Calculated properties

## Na2PbPaCl8 (space group P2/m)
r2SCAN+rVV10 results
Js: 0.034 T

## AgNpO2(SeO3) (space group P-1)
r2SCAN meta-GGA results
Js: 0.20 T